{"formula": "La2AlZn", "sg": "Cmmm", "xc": "PET-MAD-S 1.6 (machine-learned potential)", "frequency of the highest optical mode at Γ in the computed cell [cm-1]": 195.8}
{"formula": "Fe3Sn2Pb", "sg": "Amm2", "xc": "SevenNet-l3i5 (machine-learned potential)", "frequency of the highest optical mode at Γ in the computed cell [cm-1]": 227.2, "enthalpy of mixing ΔH_mix from the P6/mmm end members FeSn and FePb [meV per atom]": -5.788}
{"formula": "Ag3InGa2Te6", "sg": "C2", "xc": "DFT (r2SCAN)", "frequency of the highest optical mode at Γ in the computed cell [cm-1]": 211.9, "enthalpy of mixing ΔH_mix from the P-4m2 end members AgGaTe2 and AgInTe2 [meV per atom]": -1.391}
{"formula": "SiGe3", "sg": "Imm2", "xc": "GFN1-xTB (tight binding)", "frequency of the highest optical mode at Γ in the computed cell [cm-1]": 323.4, "ΔE_mix vs. P63/mmc Si and P63/mmc Ge [meV per atom]": -34.59}
{"formula": "RbTaF3", "sg": "Pm-3m", "xc": "DFT (r2SCAN)", "remark": "doubtful: the cells may be in different spin or electronic states, so their differences needn't come from the stated change", "frequency of the highest optical mode at Γ in the computed cell [cm-1]": 440.2}
{"formula": "Rb2KNa3F6", "sg": "C2", "xc": "hybrid DFT (HSE06)", "frequency of the highest optical mode at Γ in the computed cell [cm-1]": 354.3}
{"formula": "HfPdAuIn", "sg": "Imm2", "xc": "PET-OMAD-S (machine-learned potential)", "frequency of the highest optical mode at Γ in the computed cell [cm-1]": 156.0}
{"formula": "CsBr", "sg": "P63/mmc", "xc": "DFT (PBEsol)", "frequency of the highest optical mode at Γ in the computed cell [cm-1]": 86.49}
{"formula": "Mg3ZnO2S2", "sg": "Pmm2", "xc": "DFT (r2SCAN)", "frequency of the highest optical mode at Γ in the computed cell [cm-1]": 608.8}
{"formula": "CsRbSrSe2O8", "sg": "R3m", "xc": "hybrid DFT (HSE06)", "frequency of the highest optical mode at Γ in the computed cell [cm-1]": 943.3}
{"formula": "K3BrCl2F6", "sg": "C2/m", "xc": "PET-MAD-S 1.6 (machine-learned potential)", "frequency of the highest optical mode at Γ in the computed cell [cm-1]": 471.0}
{"formula": "Sr4PbTe5", "sg": "I4/m", "xc": "DFT (r2SCAN)", "frequency of the highest optical mode at Γ in the computed cell [cm-1]": 127.0}